First-principles data

At the LDA level, a V_{Ge}^{×} center (site 6 of 6) in Ge6SiC [P1] (supercell size: 32 atoms) shows a density of states within about 0.4 eV of the Fermi energy of 0.240 states/eV per atom.
According to r2SCAN, a La_{Sr} center in SrAg3Al2 [P6/mmm] (25% La doping) has a density of states within about 0.4 eV of the Fermi energy of 0.474 states/eV per atom.
At the HSE06 level, a Br_{S} center in silver(II) sulfate [P-1] (on 1 of 6 sublattice sites) shows a density of states within about 0.4 eV of the Fermi energy of 0.276 states/eV per atom.
According to rVV10, P substituting for Te (site 2 of 7) in HfPd3Te7Se [P3m1] (1 in 21) has a density of states within about 0.4 eV of the Fermi energy of 0.484 states/eV per atom.
According to OFR2, Ta4W3Mo [Pmmm] has a density of states within about 0.4 eV of the Fermi energy of 0.799 states/eV per atom.
According to MS-B86bl, an As_{N} center in MAX-phase Zr2InN (on 1 of 8 sublattice sites) has a density of states within about 0.4 eV of the Fermi energy of 0.406 states/eV per atom.
At the r2SCAN level, an atomically thin sheet of PtPdTe3Se shows a density of states within about 0.4 eV of the Fermi energy of 0.464 states/eV per atom.
At the HSE12s level, Zr8N2O [C2/m] shows a density of states within about 0.4 eV of the Fermi energy of 0.454 states/eV per atom.
At the r2SCAN level, a Zn_{Cr}^{×} center in CrIr2Zn [P4/mmm] (supercell size: 32 atoms) shows a density of states within about 0.4 eV of the Fermi energy of 0.672 states/eV per atom.
At the r2SCAN+D4 level, a Cl_{O} center in SrLa2AlO [P2/m] (on 1 of 6 sublattice sites) shows a density of states within about 0.4 eV of the Fermi energy of 0.531 states/eV per atom.
At the PBEsol level, a Pb_{Ag} center (next to 8 Ag and 4 Ga) in Ag6GaSn [P4/mmm] (on 1 of 24 sublattice sites) (remark: doubtful) shows a density of states within about 0.4 eV of the Fermi energy of 0.300 states/eV per atom.
At the PBEsol level, Au6Ag2Ge [Cmmm] (remark: doubtful: the cell's symmetry or starting geometry may have kept it from a lower structure) shows a density of states within about 0.4 eV of the Fermi energy of 0.331 states/eV per atom.
At the r2SCAN+SOC level, a Sn_{In} center in Pd2InSb [P-6m2] (on 1 of 8 sublattice sites) shows a density of states within about 0.4 eV of the Fermi energy of 0.467 states/eV per atom.
According to HSE06, V8AlGe2 [C2/m] has a density of states within about 0.4 eV of the Fermi energy of 0.471 states/eV per atom.
According to SOGGA, a Ga_{Cu} center (site 2 of 2) in Cu3SbS4 [Pmn2_1] (on 1 of 12 sublattice sites) (remark: doubtful: the average over energy may be far from the value at the Fermi level itself, and can even change the other way) has a density of states within about 0.4 eV of the Fermi energy of 0.355 states/eV per atom.
At the WC level, a Pd_{Cu} center (next to 1 Ag, 1 Co and 10 Cu) in CoAgCu5 [P1] (on 1 of 20 sublattice sites) shows a density of states within about 0.4 eV of the Fermi energy of 0.675 states/eV per atom, a net spin magnetization integrated over the cell of 0.086 Bohr magnetons and a largest local magnetic moment (spin contribution) of 1.664 Bohr magnetons.